DFT results

crystal & case & method & remark & C_Q(⁶⁷Zn) [MHz] \\
\hline
a-InGaZnO$_4$ (low density, 5.53 g/cc) & Zn atom (bonded to 4 O; 3.33 Å from the defect) at an O vacancy holding one H (charge -1; as H on metal; the missing O was bonded to 3 In and 1 Ga; nearest metals Ga at 2.0 Å, In at 2.2 Å, In at 2.3 Å, In at 2.7 Å and In at 3.0 Å) & HSE06 on r2SCAN geometries & such values missed their lab check; a learned potential made the glass; metals trap two of the electrons, and in HSE06 such forms are almost never as stable as charge +1 & 16.8 \\